Calculated properties

PBEsol predicts that a neutral O-site vacancy (VO) (next to 3 Cd and 3 Zn) in trigonal ZnCdMgO$_{3}$ (space group P3m1) (supercell of 24 atoms) has a mean outward relaxation of the nearest neighbours around the defect of -0.041 angstrom and a largest displacement magnitude among host-lattice atoms of 0.153 angstrom.
PBE predicts that a neutral F-site vacancy (VF) in hexagonal ZnBaBO$_{3}$F (space group P$\bar{6}$) (supercell of 28 atoms) has a mean outward relaxation of the nearest neighbours around the defect of -0.541 angstrom and a largest displacement magnitude among host-lattice atoms of 0.541 angstrom.
PBEsol predicts that a neutral Al-site vacancy (VAl) (site 1 of 4) in triclinic Al$_{8}$C$_{3}$Si$_{3}$ (space group P$\bar{1}$) (supercell of 28 atoms) (remark: doubtful: the result may have an error that comes from the set-up or the analysis) has a mean outward relaxation of the nearest neighbours around the defect of 0.187 angstrom.
r2SCAN predicts that a neutral Y-site vacancy (VY) in hexagonal YBe$_{2}$N$_{2}$Br (space group P$\bar{6}$m2) (supercell of 24 atoms) has a mean outward relaxation of the nearest neighbours around the defect of 0.055 angstrom and a largest displacement magnitude among host-lattice atoms of 0.323 angstrom.
PBEsol predicts that a neutral Mn antisite on the Cd site (MnCd) in monoclinic MnCdSe$_{2}$ (space group C2/m) (supercell of 32 atoms) (remark: doubtful: the result may have an error that comes from the set-up or the analysis) has a mean outward relaxation of the nearest neighbours around the defect of -0.074 angstrom.
PBE predicts that a neutral Au antisite on the Cu site (AuCu) in orthorhombic CuAuO (space group Cmme) (supercell of 24 atoms) has a mean outward relaxation of the nearest neighbours around the defect of 0.176 angstrom and a largest displacement magnitude among host-lattice atoms of 0.193 angstrom.
PBE predicts that a neutral W-site vacancy (VW) in hexagonal WP (space group P$\bar{6}$m2) (supercell of 36 atoms) has a mean outward relaxation of the nearest neighbours around the defect of -0.060 angstrom and a largest displacement magnitude among host-lattice atoms of 0.065 angstrom.
PBEsol gives a neutral Si antisite on the Ge site (SiGe) in tetragonal ordered Sn$_{0.5}$Ge$_{0.25}$Si$_{0.25}$ (space group P$\bar{4}$m2) (32-atom supercell at +0.5% (001) epitaxial strain) a mean outward relaxation of the nearest neighbours around the defect of -0.034 angstrom and a largest displacement magnitude among host-lattice atoms of 0.034 angstrom.
PBEsol gives a neutral Sn-site vacancy (VSn) in vacancy-ordered double perovskite SnRb$_{2}$Cl$_{6}$ (space group Fm$\bar{3}$m) (supercell of 36 atoms) (remark: doubtful: the run may have ended in a false, metastable or unconverged electronic or spin state) a mean outward relaxation of the nearest neighbours around the defect of -0.191 angstrom and a largest displacement magnitude among host-lattice atoms of 1.103 angstrom.
PBE+D3(BJ) predicts that a neutral Mo vacancy (site 3 of 3) in TaMo3S8 (space group Pmm2) (24-atom cell) has a mean outward relaxation of the nearest neighbours around the defect of 0.044 angstrom and a largest displacement magnitude among host-lattice atoms of 0.095 angstrom.
r2SCAN predicts that a neutral In-site vacancy (VIn) (site 1 of 2) in bixbyite In$_{2}$O$_{3}$ (supercell of 40 atoms) has a mean outward relaxation of the nearest neighbours around the defect of 0.179 angstrom and a largest displacement magnitude among host-lattice atoms of 0.192 angstrom.
r2SCAN predicts that a neutral As-on-Cd antisite in Cd2Sn2AsP3 (space group C2) (32-atom cell) has a mean outward relaxation of the nearest neighbours around the defect of -0.051 angstrom and a largest displacement magnitude among host-lattice atoms of 0.306 angstrom.
PBE gives a neutral Hf-on-Ti antisite in Hf3TiC4 (space group Cmmm) (32-atom cell) a mean outward relaxation of the nearest neighbours around the defect of 0.039 angstrom and a largest displacement magnitude among host-lattice atoms of 0.043 angstrom.
PBEsol gives a neutral P-on-Sb antisite in Ga3PAsSb (space group Imm2) (30-atom cell) a mean outward relaxation of the nearest neighbours around the defect of -0.200 angstrom and a largest displacement magnitude among host-lattice atoms of 0.211 angstrom.
PBEsol gives a neutral C vacancy (next to 1 Si and 3 W) in WSiC2 (space group P3m1) (36-atom cell) a mean outward relaxation of the nearest neighbours around the defect of 0.050 angstrom and a largest displacement magnitude among host-lattice atoms of 0.501 angstrom.
LDA predicts that a neutral As-site vacancy (VAs) in orthorhombic ordered InP$_{0.5}$As$_{0.5}$ (space group Pmm2) (32-atom supercell under +1% (100) biaxial strain ({110} of the parent cubic lattice)) has a mean outward relaxation of the nearest neighbours around the defect of -0.328 angstrom and a largest displacement magnitude among host-lattice atoms of 0.474 angstrom.
PBE predicts that a neutral Al-on-As antisite in zinc-blende AlAs (space group F-43m) (32-atom cell) has a mean outward relaxation of the nearest neighbours around the defect of 0.097 angstrom and a largest displacement magnitude among host-lattice atoms of 0.097 angstrom.
PBE predicts that a neutral Cu-site vacancy (VCu) (16-fold site) in cubic Cu$_{5}$Lu (supercell of 24 atoms) has a mean outward relaxation of the nearest neighbours around the defect of 0.023 angstrom and a largest displacement magnitude among host-lattice atoms of 0.030 angstrom.
PBE gives a neutral W antisite on the Li site (WLi) (3-fold site) in rhombohedral WHfLi$_{2}$O$_{6}$ (space group R3) (supercell of 40 atoms) a mean outward relaxation of the nearest neighbours around the defect of -0.160 angstrom and a largest displacement magnitude among host-lattice atoms of 0.310 angstrom.
r2SCAN gives a neutral K-site vacancy (VK) in tetragonal PdK$_{2}$Cl$_{4}$ (space group P4/mmm) (supercell of 28 atoms) a mean outward relaxation of the nearest neighbours around the defect of 0.060 angstrom and a largest displacement magnitude among host-lattice atoms of 0.153 angstrom.
PBE+D3(BJ) gives a neutral Se antisite on the Sb site (SeSb) (site 1 of 5) in triclinic BiSb$_{5}$Se$_{3}$Te$_{6}$ (space group P1) (supercell of 30 atoms) a mean outward relaxation of the nearest neighbours around the defect of -0.007 angstrom and a largest displacement magnitude among host-lattice atoms of 0.230 angstrom.
r2SCAN gives a neutral Hg-site vacancy (VHg) in rhombohedral HgPbS$_{2}$ (space group R3m) (supercell of 28 atoms) a mean outward relaxation of the nearest neighbours around the defect of 0.076 angstrom and a largest displacement magnitude among host-lattice atoms of 1.326 angstrom.
PBEsol gives a neutral Pt-on-Se antisite in PtSeTe (space group P3m1) (27-atom cell) a mean outward relaxation of the nearest neighbours around the defect of -0.025 angstrom and a largest displacement magnitude among host-lattice atoms of 0.164 angstrom.
LDA gives a neutral Si-site vacancy (VSi) in cristobalite SiO$_{2}$ (space group P4$_{1}$2$_{1}$2) (supercell of 24 atoms) a mean outward relaxation of the nearest neighbours around the defect of -0.253 angstrom and a largest displacement magnitude among host-lattice atoms of 0.599 angstrom.